First-principles data

With DFT (PBEsol), we obtain for the Ti-Mo-Co compound TiMo2Co in Imm2 (parallel spin alignment) a net magnetic moment μ of 0.28 μB per atom.

Calculations on C20H16Br4FeS8Se8 in P-1 (under uniaxial strain of +1% in the [010] direction) with optB88-vdW yield a net magnetic moment μ of 0.08 μB per atom.